{"formula": "interstitial H in amorphous In-Si oxide (In:Si = 14:1)", "case": "mean over sites", "xc": "DD-PBE0", "remark": "a learned potential made the glass; leaves out levels buried in the valence band, so may be too shallow", "occupied H single-particle level referenced to the conduction band edge, charge -1 [eV]": -2.19}
{"formula": "interstitial H in amorphous In-Ta oxide (In:Ta = 5:1)", "case": "mean over sites", "xc": "HSE06", "remark": "a learned potential made the glass; probably too shallow; leaves out levels buried in the valence band, so may be too shallow", "occupied H single-particle level referenced to the conduction band edge, charge -1 [eV]": -2.28}